Computed values

| formula | symmetry | case | method | remark | result |
|---|---|---|---|---|---|
| NbWS2Se2 | - | As substituting for Se (next to 2 Nb and 1 W) in a sheet, under +1.6% of biaxial strain in its plane, 8.33% As | GGA-PBEsol | doubtful | workfunction 5.52 eV |
| monoclinic InGa<sub>3</sub>As<sub>4</sub>(010) | Cm, #8 | 4.1 Å film | revTPSS | doubtful: it includes the strain energy of another functional's geometry | surface energy per unit area 0.40 J m-2 |
| Bi2Te3 | R-3m | sheet, 2 layers | PBE+D3(BJ) | - | average nearest-neighbor distance ⟨d<sub>NN</sub>⟩ 3.098 angstrom; distance between the outermost atomic planes 17.71 angstrom; mean interlayer d-spacing 10.17 angstrom |
| monoclinic Sn<sub>3</sub>SSe<sub>5</sub> | Cm, #8 | - | MACE-MPA-0+D3(BJ) (machine-learned potential) | - | arithmetic mean of the Voigt and Reuss shear moduli 17.38 GPa; E<sub>VRH</sub> 43.20 GPa; ν (Hill average) 0.243 |
| W2Re2S4Te3Se | Pm | - | PBE+D3(BJ) | - | density of electronic states g(E) within roughly 0.4 eV on either side of the Fermi level 0.434 states/eV per atom; spin polarization near the Fermi level 3.95 %; largest local magnetic moment (spin contribution) 0.256 μB |
| tetragonal WGeSi | I4mm, #107 | As<sub>Ge</sub> defect, 1 in 9 | GGA-PBE | doubtful: it includes the strain energy of another functional's geometry | substitution energy 0.40 eV |
| hexagonal Cs<sub>3</sub>CuO | P6<sub>3</sub>/mmc, #194 | Cl<sub>O</sub> defect, 1 in 6 | GGA-PBE | doubtful | total magnetic moment per cell 0.003 μB; largest local magnetic moment (spin contribution) 0.000 μB |
| orthorhombic Sn<sub>3</sub>SiGe<sub>2</sub> | Imm2, #44 | As<sub>Ge</sub> defect (next to 2 Ge and 2 Sn), 25% As | GGA-PBEsol | - | a-axis lattice constant 4.261 angstrom; b 4.425 angstrom; unit-cell edge length c 17.91 angstrom; doped-site bond distance d<sub>avg</sub>, averaged over the 4 nearest neighbours 2.624 angstrom; volume change per atom 0.953 % |
| rhombohedral PbSnSTe | R3m, #160 | V<sub>Te</sub><sup>×</sup> defect, 28-atom cell, from the pure elements | GGA-PBEsol | doubtful | defect formation energy 1.47 eV |
| PtPdSi | I-4m2 | - | GGA-PBE | - | average volume per atom 15.7 Å^3/atom |
| tetragonal ThMn<sub>2</sub>Ge<sub>2</sub>(100) | I4/mmm, #139 | 8.0 Å film | GGA-PBEsol | - | workfunction 4.13 eV |
| bcc Fe(001) | - | 4.2 Å film | GGA-PBEsol | - | density of electronic states g(E) within roughly 0.2 eV on either side of the Fermi level 1.203 states/eV per atom; spin polarization near the Fermi level -63.47 %; largest local magnetic moment (spin contribution) 2.854 μB |
| hexagonal HfS<sub>2</sub> | P6<sub>3</sub>mc, #186 | two-dimensional (2D) nanosheet, 1 layer | GGA-PBE | - | ionisation energy 6.54 eV |
| B2 MgAu | Pm-3m | (110) surface, 6.9 Å film | MACE-MPA-0 (machine-learned potential) | - | surface energy per unit area 0.71 J m-2 |
| orthorhombic NiGe(100) | Pnma, #62 | 5.3 Å film | GGA-PBE | doubtful: it includes the strain energy of another functional's geometry | surface energy per unit area 1.53 J m-2 |
| Bi4Te3S3 | - | sheet | GGA-PBEsol | - | CBM depth below vacuum 5.11 eV |